Q: What does DFT-LDA give for Ge4S2SeTe (space group Cm) (at 1.5 GPa)?
A: The volume is 20.8 Å³ per atom.

Q: What does DFT-LDA give for CaGe4O9 (space group C2) (-1% biaxial strain in the (010) plane)?
A: The volume is 11.5 Å³ per atom.